Q: What does GGA-PBE give for Be1 Hg1 Se2 Te2 Zn2 [Pmm2] (remark: doubtful)?
A: The harmonic mean of the directional hole effective masses is 0.542 m_e.

Task: estimate the GGA-PBEsol result for Ga substituting for Mg in perovskite KMgF3 [Pm-3m] (1 in 8) (remark: doubtful).
Answer: highest spin magnetic moment among all atomic sites 0.477 μ_B

Measurements on the (111) surface of Ni (Fm-3m) find a work function of 5.2 eV ((111) face).
Q: What does GGA-PBEsol give for the (111) face of nickel (Ni) (t_film = 5.9 Å)?
A: The electron work function is 5.23 eV.

Task: estimate the r²SCAN result for Pb replacing In (PbIn) (next to 6 Te) in Ga1 In2 Se1 Te2 [P3m1] (12.5% Pb doping).
Answer: density of states within about 0.4 eV of the Fermi energy 0.367 states/eV per atom

Q: What does GGA-PBEsol give for a neutral N vacancy in Ti2NO [R-3m] (28-atom cell)?
A: The density of states within about 0.4 eV of the Fermi energy is 0.520 states/eV per atom.

Task: estimate the PET-OMat-S (machine-learned potential) result for the (001) face of Fe1 Ni2 [I4/mmm] (t_film = 15.9 Å).
Answer: surface energy γ 2.30 J m-2

Task: estimate the PBE+rVV10L result for a neutral Sb vacancy in ScGe2SbTe5 [P3m1] (36-atom cell, from the pure elements) (remark: doubtful: it includes the strain energy of another functional's geometry).
Answer: formation enthalpy 1.45 eV

Task: estimate the GGA-PBEsol result for Fe1 S2 Se2 Ti2 [C2/m].
Answer: formation energy per atom -1.12 eV/atom